DFT results

Calculations on MgAg2SiSe4 (I-42m, tetragonal) with DFT-PBEsol yield a GH of 14.78 GPa, a VRH Young's modulus of 40.79 GPa, a C11 of 69.45 GPa and a C12 of 51.39 GPa.
Calculations on the neutral argon interstitial in Mg14AlSn (Amm2, orthorhombic) (32-atom supercell) with DFT-r2SCAN yield a maximum host-atom displacement of 1.472 Å.